compound & space group & case & theory & remark & electron affinity [eV] \\
\hline
KCrS$_2$(11-20) slab & #164 & 5.4 Å thin film & mBEEF & - & 3.32 \\
Bi2Sb4S4Te5 & Cm & sheet, 1 layer & HSE06+D3(BJ) & - & 4.50 \\
Sc$_2$Bi$_2$Sb$_2$Te$_9$ & #8 & sheet, 2L & r²SCAN+rVV10 & - & 4.23 \\
Pb$_3$Sn$_3$SeTe$_5$(1 1 0) slab & #10 & 11.6 Å thin film & GGA-PBEsol & - & 4.16 \\
Hf$_2$ZrS$_4$Se$_2$ & #8 & sheet, 2L & HISS+SOC & doubtful & 4.95 \\
MgHg$_3$S$_3$Se(11-20) slab & #160 & 6.3 Å thin film & HISS+SOC & - & 4.03 \\
CsClF$_6$(11-20) slab & #166 & 14.3 Å thin film & SG4 & - & 4.69 \\
Fr$_2$ScInCl$_6$(1 1 0) slab & #225 & 15.4 Å thin film & r²SCAN & - & 3.02 \\
In$_3$Al$_2$N$_2$P$_3$(0 1 0) slab & #44 & 5.8 Å thin film & TASK & - & 3.85 \\
Na$_2$AgAsS$_4$(1 0 0) slab & #82 & 7.0 Å thin film & GGA-PBEsol & - & 4.10 \\
Cd5S4Se & I-4 & (100) surface, 4.6 Å film & r²SCAN & - & 4.46 \\
KHBr$_2$(11-20) slab & #194 & 10.2 Å thin film & vdW-DF-cx & - & 1.46 \\